DFT results

| Compound | Space group | System | experiment | Theory | Result |
|---|---|---|---|---|---|
| NbIO6 | R-3 | - | - | r2SCAN+D4 | heat of formation -1.4 eV per atom |
| LiScTiO4 | P4122 | - | - | DD-r2SCANH | computed band gap Eg 5.5 eV |
| SrZn2As2 | P-3m1 | - | - | DFT-r2SCAN | heat of formation -0.8 eV per atom |
| RhTe2 | Pa-3 | - | density = 8.84 g/cm³ (pyrite, polycrystal) | DFT-r2SCAN | crystal density 8.66 g/cm³; decomposition energy ΔEd (compound minus competing phases) 37 meV atom⁻¹; cohesive energy Ec 3.76 eV per atom; electronic density of states at the Fermi level N(EF) 0.66 per eV per atom |
| WAs | P4/nmm | (001) face | - | DFT-PBE | surface energy 0.3 J m-2 |
| PdSnF8 | C2 | (100) face | - | r2SCAN+rVV10 | semilocal IP 10.29 eV; E_vac − E_CBM (semilocal DFT) 9.13 eV |
| SiO2: α-quartz with 1 C, 1 Na and 1 O added, in charge state +1, structure f7f709 | - | - | - | DFT-r2SCAN | energy relative to the initial configuration -0.19 eV |
| Ta2CSe2 | P-3m1 | - | - | r2SCAN+rVV10 | crystal density 10.22 g/cm³; decomposition energy ΔEd (compound minus competing phases) -68 meV atom⁻¹; cohesive energy Ec 6.88 eV per atom; electronic density of states at the Fermi level N(EF) 0.16 per eV per atom |